Compound & System & Method & Remark & Result \\
\hline
clean Ge(001)-2×1 & reaction GeH3C4H9(g) → GeH2C4H9* + H* (dissociative adsorption) at the two atoms of one dimer (bare Ge and bare Ge), 2.56 nm² cell & rev-vdW-DF2//r2SCAN+rVV10 & not checked against measurements & adsorption energy of the reactant before it reacts (negative values mean binding) -0.63 eV; reaction energy with the separated reactants as the zero of energy, to the product -1.58 eV \\
α-cristobalite SiO$_{2}$(101) slab with 4.9 single Si–OH groups per square nanometer of surface & reaction O-Si(NCO)3* + H2O → O-Si(NCO)2(OH)* + HNCO (co-reactant's ligand exchange; following O-H* + Si(NCO)4 → O-Si(NCO)3* + HNCO; the grafted Si is bonded to one O of the surface), lateral cell size 1.63 nm² & RPBE//r2SCAN+rVV10 & not checked against measurements & ΔE$_{ads}$ of the pre-reaction complex (negative when bound) -0.39 eV; ΔE$_{rxn}$ (separated reactants → separated products) -0.40 eV; ΔE$_{rxn}$ (separated reactants → separated products, best site found) -0.47 eV; reaction energy from isolated reactants to adsorbed products (before desorption) -0.47 eV; energy cost of releasing the product molecule from the surface into the gas phase 0.07 eV \\
H/Si(111) at a coverage of one H on every top-layer Si atom & etch step H2O2(g) → H2O (near the surface, with no covalent bond to it) + O (on a further Si), with the surface's Si-Si parted, and Si-H formed (the first reaction of H2O2 near the Si-Si back bond of (*Si)3Si(OH)), 1.15 nm² slab model & rev-vdW-DF2//r2SCAN+rVV10 & not checked against measurements & ΔE$_{ads}$ prior to reaction (< 0 when bound) -0.42 eV; product energy minus the sum of the isolated reactant energies -3.15 eV \\